Calculated properties

InGaZnO4 quenched into the amorphous state at 270 K ps⁻¹, O atom (neighbours Ga at 1.80 Å (which has 4 O), Zn at 1.93 Å (5 O), In at 2.10 Å (6 O)), quenched structure 2, no defects, broadening of 1 eV, energy axis shifted so the ZnO peak matches experiment | r²SCAN with a full core hole (remark: not checked against measurements; a learned potential made the glass) | peak cross-section of the O K-edge absorption (1st of 2 peaks) 0.99 Mb | peak cross-section of the O K-edge absorption (2nd of 2 peaks) 0.50 Mb